Computed values

CoNa2O4Sr (#82) by HSE06 => total magnetic moment per atom 0.38 μB/atom
LTO La2NiO4 by N12 => total magnetic moment per atom 0.08 μB/atom
(110)-oriented Co5CuGa4 surface (#123), 4.0 Å film by HSE06 => total magnetic moment per atom 0.86 μB/atom
Mn3MoTi2 (#123) by WC => total magnetic moment per atom 0.01 μB/atom
PoTb (#225) by r2SCAN+SOC => total magnetic moment per atom 2.87 μB/atom
Co8SnTa3 (#160) by PBEsol => total magnetic moment per atom 0.21 μB/atom
Mn3Sb2 (#166) by r2SCAN => total magnetic moment per atom 2.23 μB/atom
BaFeRhAs2 (I-4m2), (100) surface, 4.0 Å film by PBEsol => total magnetic moment per atom 0.49 μB/atom